At the r²SCAN+rVV10 level, the reaction SiH2Cl2(g) → SiHCl2* + H* (dissociative adsorption; SiHCl2 goes to the Ge atom and H to the Si atom) at the two atoms of one dimer (bare Si and bare Ge) on clean Si0.75Ge0.25(001)-(2×1) surface, pseudomorphically strained to Si (−1.0% strain) (2.36 nm² supercell) (remark: one random arrangement of the alloy) shows a TS distance between the Si and Ge atoms that become bonded of 2.95 Å, a TS distance between the H and Si atoms that become bonded of 1.65 Å, a d(Si–H) at the TS (bond cleaved) of 1.65 Å and a lower bound on the TS imaginary frequency of 136 cm-1.
At the LAK + Landauer transport level, C at an interstitial site of the asymmetric 31° (-5 -3 4)/(-3 2 1) grain boundary in θ-CuAl2 (number 1 of 95 candidate sites, most stable first, ranked by a machine-learned force field, solute areal density 0.91 nm⁻²) (remark: the same calculation in r2SCAN missed its lab check on pure metals' clean boundaries) shows a solute-induced increase in specific grain boundary resistance of 0.106 fΩ m², an AR of 1.14 fΩ m², a R̄ (incident from (-5 -3 4) grain) of 52.2 %, a R̄ (incident from (-3 2 1) grain) of 50.7 % and a specific Landauer conductance (per unit area) of 0.4512 ×10¹⁵ S/m².
According to r²SCAN+rVV10, monolayer Ga2Se3 in the α-In2Se3 structure (subjected to +2% biaxial strain, after structural optimization of a polar input geometry, tetracoordinate metal beneath hexacoordinate metal) (remark: not checked against measurements; another form is lower than the polar one) has a lattice parameter a of 3.852 Å, a thickness from atomic positions (z_max − z_min) of 6.22 Å, a height of the middle anion above the metals' mean of 0.370 Å, a 2D polarization Pz (+z upward, normal to the layers) of -10.85 pC/m, an electric potential of the vacuum above relative to the vacuum below of -1.226 V and a mean in-plane 2D stress (positive if tensile) of 2.52 N/m.
According to DFT (LDA), zinc blende Al0.67Sc0.33N with La on 16.7% of the cation sites (stress-free, one quasi-random Al24Sc16La8N48 cell) (remark: not checked against measurements) has a lattice parameter a of 4.665 Å.
At the r²SCAN with semicore states level, an O atom (bonded to 1 Ga and 2 Zn at 1.83 to 1.94 Å) in amorphous InGaZnO4 of low density (5.53 g/cm³) (defect-free, quenched sample 6) (remark: such values missed their lab check; a learned potential made the glass) shows a C_Q (e²qQ/h) of ¹⁷O of 4.51 MHz.
According to optB88-vdW//rev-vdW-DF2, the reaction cyclo[CCCHCHCHCH]* → CCHCHCHCHC* on Rh(111) (remark: not checked against measurements) has a surface reaction energy ΔE, each adsorbate in its own cell of -0.36 eV.
According to DFT-r2SCAN, an O atom (bonded to 2 In, 1 Ga and 1 Zn; 3.27 Å from the defect) at interstitial H (charge +1; as a hydroxyl; nearest metals Zn at 2.3 Å, Zn at 2.6 Å, Zn at 2.7 Å, In at 2.8 Å and In at 2.8 Å) in a-InGaZnO (In:Ga:Zn = 4:2:3) (remark: not checked against measurements; a learned potential made the glass; without the cell's charged background, about 0.2 eV higher per unit of positive charge; with the core hole its sign may differ) has an initial-state O 1s core-level binding energy shift relative to the O average in the defect-free film of -0.14 eV and a ΔEB(O 1s, initial state) with respect to the same site in the defect-free cell of 0.24 eV.
At the B2GP-PLYP-D3(BJ)//ωB97X-D3(BJ) level, gaseous ZrI3 (name: zirconium triiodide) shows an ionization energy without geometry relaxation of 7.32 eV.